First-principles data

Formula & Space group & Method & Result \\
\hline
As1 Cu2 & P4/nmm & r2SCAN & (1/ρ)(dρ/dT) at room temperature 0.35 % per K; electrical resistivity at 77 K 2.6 μΩ cm; resistivity of a 8 nm nanowire along the most favorable of the three axes at room temperature 22 μΩ cm; current-weighted MFP at room temperature 8.0 nm; Drude relaxation time at room temperature 9.1 fs; electronic thermal conductivity LσT at room temperature (Wiedemann–Franz) 54 W/(m·K) \\
LaTe3 & Cmcm & PBEsol with spin–orbit coupling & (1/ρ)(dρ/dT) at room temperature 0.34 % per K; electrical resistivity at 77 K 6.1 μΩ cm; resistivity of a 8 nm nanowire along the most favorable of the three axes at room temperature 36 μΩ cm; current-weighted MFP at room temperature 7.5 nm; Drude relaxation time at room temperature 5.8 fs; electronic thermal conductivity LσT at room temperature (Wiedemann–Franz) 26 W/(m·K) \\
PdTe₂ (palladium ditelluride) & P3̄m1 & PBEsol with spin–orbit coupling & (1/ρ)(dρ/dT) at room temperature 0.35 % per K; electrical resistivity at 77 K 4.2 μΩ cm; resistivity of a 8 nm nanowire along the most favorable of the three axes at room temperature 37 μΩ cm; current-weighted MFP at room temperature 7.4 nm; Drude relaxation time at room temperature 8.2 fs; electronic thermal conductivity LσT at room temperature (Wiedemann–Franz) 35 W/(m·K) \\
AuCu3-type PrSn₃ & - & r2SCAN & (1/ρ)(dρ/dT) at room temperature 0.34 % per K; electrical resistivity at 77 K 6.9 μΩ cm; resistivity of a 8 nm nanowire along the most favorable of the three axes at room temperature 43 μΩ cm; current-weighted MFP at room temperature 3.5 nm; Drude relaxation time at room temperature 3.0 fs; electronic thermal conductivity LσT at room temperature (Wiedemann–Franz) 24 W/(m·K) \\
Cd1 Ni4 Sc1 & F4̄3m & r2SCAN & (1/ρ)(dρ/dT) at room temperature 0.37 % per K; electrical resistivity at 77 K 1.6 μΩ cm; resistivity of a 8 nm nanowire along the most favorable of the three axes at room temperature 30 μΩ cm; current-weighted MFP at room temperature 11 nm; Drude relaxation time at room temperature 28 fs; electronic thermal conductivity LσT at room temperature (Wiedemann–Franz) 62 W/(m·K) \\
Ba1 Pt5 & P6/mmm & PBEsol with spin–orbit coupling & (1/ρ)(dρ/dT) at room temperature 0.35 % per K; electrical resistivity at 77 K 5.3 μΩ cm; resistivity of a 8 nm nanowire along the most favorable of the three axes at room temperature 30 μΩ cm; current-weighted MFP at room temperature 7.0 nm; Drude relaxation time at room temperature 14 fs; electronic thermal conductivity LσT at room temperature (Wiedemann–Franz) 28 W/(m·K) \\
Bi1 Ca1 & P6₃/mmc & r2SCAN & (1/ρ)(dρ/dT) at room temperature 0.34 % per K; electrical resistivity at 77 K 8.4 μΩ cm; resistivity of a 8 nm nanowire along the most favorable of the three axes at room temperature 18 μΩ cm; current-weighted MFP at room temperature 7.8 nm; Drude relaxation time at room temperature 5.7 fs; electronic thermal conductivity LσT at room temperature (Wiedemann–Franz) 19 W/(m·K) \\
Co1 Si2 Tm1 & Cmcm & r2SCAN & (1/ρ)(dρ/dT) at room temperature 0.38 % per K; electrical resistivity at 77 K 2.9 μΩ cm; resistivity of a 8 nm nanowire along the most favorable of the three axes at room temperature 21 μΩ cm; current-weighted MFP at room temperature 6.1 nm; Drude relaxation time at room temperature 9.8 fs; electronic thermal conductivity LσT at room temperature (Wiedemann–Franz) 35 W/(m·K) \\
Al2 Ni6 Sc3 & Im3̄m & r2SCAN & (1/ρ)(dρ/dT) at room temperature 0.38 % per K; electrical resistivity at 77 K 6.0 μΩ cm; resistivity of a 8 nm nanowire along the most favorable of the three axes at room temperature 80 μΩ cm; current-weighted MFP at room temperature 5.5 nm; Drude relaxation time at room temperature 18 fs; electronic thermal conductivity LσT at room temperature (Wiedemann–Franz) 14 W/(m·K) \\
Al3 C4 Y5 & P4/mbm & r2SCAN & (1/ρ)(dρ/dT) at room temperature 0.41 % per K; electrical resistivity at 77 K 9.6 μΩ cm; resistivity of a 8 nm nanowire along the most favorable of the three axes at room temperature 72 μΩ cm; current-weighted MFP at room temperature 3.7 nm; Drude relaxation time at room temperature 10 fs; electronic thermal conductivity LσT at room temperature (Wiedemann–Franz) 7.7 W/(m·K) \\
Ca3AuIn3Ge2 & P-62m & r2SCAN & (1/ρ)(dρ/dT) at room temperature 0.35 % per K; electrical resistivity at 77 K 4.3 μΩ cm; resistivity of a 8 nm nanowire along the most favorable of the three axes at room temperature 62 μΩ cm; current-weighted MFP at room temperature 18 nm; Drude relaxation time at room temperature 24 fs; electronic thermal conductivity LσT at room temperature (Wiedemann–Franz) 31 W/(m·K) \\
La1 Pd1 & Cmcm & r2SCAN & (1/ρ)(dρ/dT) at room temperature 0.34 % per K; electrical resistivity at 77 K 5.1 μΩ cm; resistivity of a 8 nm nanowire along the most favorable of the three axes at room temperature 27 μΩ cm; current-weighted MFP at room temperature 5.6 nm; Drude relaxation time at room temperature 9.1 fs; electronic thermal conductivity LσT at room temperature (Wiedemann–Franz) 32 W/(m·K) \\
A15 Mo3Ga & Pm-3n & r2SCAN & (1/ρ)(dρ/dT) at room temperature 0.38 % per K; electrical resistivity at 77 K 2.9 μΩ cm; resistivity of a 8 nm nanowire along the most favorable of the three axes at room temperature 47 μΩ cm; current-weighted MFP at room temperature 5.5 nm; Drude relaxation time at room temperature 10 fs; electronic thermal conductivity LσT at room temperature (Wiedemann–Franz) 29 W/(m·K) \\
TaGe2 & P6222 & PBEsol with spin–orbit coupling & (1/ρ)(dρ/dT) at room temperature 0.36 % per K; electrical resistivity at 77 K 6.3 μΩ cm; resistivity of a 8 nm nanowire along the most favorable of the three axes at room temperature 53 μΩ cm; current-weighted MFP at room temperature 5.8 nm; Drude relaxation time at room temperature 8.8 fs; electronic thermal conductivity LσT at room temperature (Wiedemann–Franz) 18 W/(m·K) \\
CaAuIn2 & Cmcm & r2SCAN & (1/ρ)(dρ/dT) at room temperature 0.35 % per K; electrical resistivity at 77 K 3.1 μΩ cm; resistivity of a 8 nm nanowire along the most favorable of the three axes at room temperature 34 μΩ cm; current-weighted MFP at room temperature 15 nm; Drude relaxation time at room temperature 15 fs; electronic thermal conductivity LσT at room temperature (Wiedemann–Franz) 48 W/(m·K) \\
Ga3 Pt2 Ru1 Sc3 & P6̄2m & PBEsol with spin–orbit coupling & (1/ρ)(dρ/dT) at room temperature 0.36 % per K; electrical resistivity at 77 K 12 μΩ cm; resistivity of a 8 nm nanowire along the most favorable of the three axes at room temperature 89 μΩ cm; current-weighted MFP at room temperature 3.5 nm; Drude relaxation time at room temperature 8.9 fs; electronic thermal conductivity LσT at room temperature (Wiedemann–Franz) 10 W/(m·K) \\
Y5Ge3 & P63/mcm & r2SCAN & (1/ρ)(dρ/dT) at room temperature 0.35 % per K; electrical resistivity at 77 K 22 μΩ cm; resistivity of a 8 nm nanowire along the most favorable of the three axes at room temperature 150 μΩ cm; current-weighted MFP at room temperature 4.0 nm; Drude relaxation time at room temperature 14 fs; electronic thermal conductivity LσT at room temperature (Wiedemann–Franz) 5.9 W/(m·K) \\
Cd1 Co1 Tb4 & F4̄3m & r2SCAN & (1/ρ)(dρ/dT) at room temperature 0.34 % per K; electrical resistivity at 77 K 34 μΩ cm; resistivity of a 8 nm nanowire along the most favorable of the three axes at room temperature 200 μΩ cm; current-weighted MFP at room temperature 2.2 nm; Drude relaxation time at room temperature 8.6 fs; electronic thermal conductivity LσT at room temperature (Wiedemann–Franz) 4.6 W/(m·K) \\
Ge1 Pd1 Sc1 & P6̄2m & r2SCAN & (1/ρ)(dρ/dT) at room temperature 0.35 % per K; electrical resistivity at 77 K 8.9 μΩ cm; resistivity of a 8 nm nanowire along the most favorable of the three axes at room temperature 38 μΩ cm; current-weighted MFP at room temperature 3.3 nm; Drude relaxation time at room temperature 7.0 fs; electronic thermal conductivity LσT at room temperature (Wiedemann–Franz) 15 W/(m·K) \\
LuZnSn2 & P4/nmm & PBEsol with spin–orbit coupling & (1/ρ)(dρ/dT) at room temperature 0.34 % per K; electrical resistivity at 77 K 5.2 μΩ cm; resistivity of a 8 nm nanowire along the most favorable of the three axes at room temperature 39 μΩ cm; current-weighted MFP at room temperature 6.4 nm; Drude relaxation time at room temperature 7.3 fs; electronic thermal conductivity LσT at room temperature (Wiedemann–Franz) 30 W/(m·K) \\
In5 S8 Zn1 & F4̄3m & r2SCAN & (1/ρ)(dρ/dT) at room temperature 0.37 % per K; electrical resistivity at 77 K 11 μΩ cm; resistivity of a 8 nm nanowire along the most favorable of the three axes at room temperature 100 μΩ cm; current-weighted MFP at room temperature 5.2 nm; Drude relaxation time at room temperature 8.1 fs; electronic thermal conductivity LσT at room temperature (Wiedemann–Franz) 10 W/(m·K) \\
B2 YMg & Pm3̄m & r2SCAN & (1/ρ)(dρ/dT) at room temperature 0.36 % per K; electrical resistivity at 77 K 5.3 μΩ cm; resistivity of a 8 nm nanowire along the most favorable of the three axes at room temperature 46 μΩ cm; current-weighted MFP at room temperature 4.2 nm; Drude relaxation time at room temperature 9.1 fs; electronic thermal conductivity LσT at room temperature (Wiedemann–Franz) 24 W/(m·K) \\
Ca1 Ir1 Sn2 & Cmcm & PBEsol with spin–orbit coupling & (1/ρ)(dρ/dT) at room temperature 0.35 % per K; electrical resistivity at 77 K 5.0 μΩ cm; resistivity of a 8 nm nanowire along the most favorable of the three axes at room temperature 33 μΩ cm; current-weighted MFP at room temperature 8.3 nm; Drude relaxation time at room temperature 13 fs; electronic thermal conductivity LσT at room temperature (Wiedemann–Franz) 27 W/(m·K) \\
CsCl-type ScAl & - & r2SCAN & (1/ρ)(dρ/dT) at room temperature 0.38 % per K; electrical resistivity at 77 K 1.9 μΩ cm; resistivity of a 8 nm nanowire along the most favorable of the three axes at room temperature 38 μΩ cm; current-weighted MFP at room temperature 14 nm; Drude relaxation time at room temperature 25 fs; electronic thermal conductivity LσT at room temperature (Wiedemann–Franz) 50 W/(m·K) \\
Al2 O1 Ti3 & P4₁32 & r2SCAN & (1/ρ)(dρ/dT) at room temperature 0.42 % per K; electrical resistivity at 77 K 7.5 μΩ cm; resistivity of a 8 nm nanowire along the most favorable of the three axes at room temperature 160 μΩ cm; current-weighted MFP at room temperature 4.1 nm; Drude relaxation time at room temperature 18 fs; electronic thermal conductivity LσT at room temperature (Wiedemann–Franz) 6.9 W/(m·K) \\
Au1 Sb2 Sm1 & P4/nmm & r2SCAN & (1/ρ)(dρ/dT) at room temperature 0.35 % per K; electrical resistivity at 77 K 5.6 μΩ cm; resistivity of a 8 nm nanowire along the most favorable of the three axes at room temperature 44 μΩ cm; current-weighted MFP at room temperature 7.6 nm; Drude relaxation time at room temperature 7.3 fs; electronic thermal conductivity LσT at room temperature (Wiedemann–Franz) 26 W/(m·K) \\
Rh1 Ti2 & I4/mmm & r2SCAN & (1/ρ)(dρ/dT) at room temperature 0.39 % per K; electrical resistivity at 77 K 0.95 μΩ cm; resistivity of a 8 nm nanowire along the most favorable of the three axes at room temperature 27 μΩ cm; current-weighted MFP at room temperature 16 nm; Drude relaxation time at room temperature 31 fs; electronic thermal conductivity LσT at room temperature (Wiedemann–Franz) 75 W/(m·K) \\
Ag9 In2 Zn1 & P4/mmm & r2SCAN & (1/ρ)(dρ/dT) at room temperature 0.34 % per K; electrical resistivity at 77 K 1.5 μΩ cm; resistivity of a 8 nm nanowire along the most favorable of the three axes at room temperature 17 μΩ cm; current-weighted MFP at room temperature 16 nm; Drude relaxation time at room temperature 12 fs; electronic thermal conductivity LσT at room temperature (Wiedemann–Franz) 110 W/(m·K) \\
CaZnSn & P63mc & r2SCAN & (1/ρ)(dρ/dT) at room temperature 0.35 % per K; electrical resistivity at 77 K 6.8 μΩ cm; current-weighted MFP at room temperature 34 nm; Drude relaxation time at room temperature 47 fs; electronic thermal conductivity LσT at room temperature (Wiedemann–Franz) 19 W/(m·K); plasma frequency 1.6 eV \\
Ca1 In5 O8 & F4̄3m & r2SCAN & (1/ρ)(dρ/dT) at room temperature 0.38 % per K; electrical resistivity at 77 K 21 μΩ cm; resistivity of a 8 nm nanowire along the most favorable of the three axes at room temperature 190 μΩ cm; current-weighted MFP at room temperature 3.1 nm; Drude relaxation time at room temperature 4.3 fs; electronic thermal conductivity LσT at room temperature (Wiedemann–Franz) 4.5 W/(m·K) \\
Ca1 La1 Pt1 Zn1 & Amm2 & PBEsol with spin–orbit coupling & (1/ρ)(dρ/dT) at room temperature 0.34 % per K; electrical resistivity at 77 K 10 μΩ cm; resistivity of a 8 nm nanowire along the most favorable of the three axes at room temperature 71 μΩ cm; current-weighted MFP at room temperature 5.6 nm; Drude relaxation time at room temperature 11 fs; electronic thermal conductivity LσT at room temperature (Wiedemann–Franz) 15 W/(m·K) \\
rock-salt LaSb & Fm-3m & PBEsol with spin–orbit coupling & (1/ρ)(dρ/dT) at room temperature 0.35 % per K; electrical resistivity at 77 K 8.0 μΩ cm; current-weighted MFP at room temperature 23 nm; Drude relaxation time at room temperature 43 fs; electronic thermal conductivity LσT at room temperature (Wiedemann–Franz) 17 W/(m·K); plasma frequency 1.6 eV \\